1. V3H2 (vanadium hydride) (C2/m): r2SCAN ω_max(Γ) without LO-TO splitting 1911 cm⁻¹, lowest optical phonon frequency 137 cm⁻¹, in-phase vibration frequency of H and its periodic replicas 1147 cm⁻¹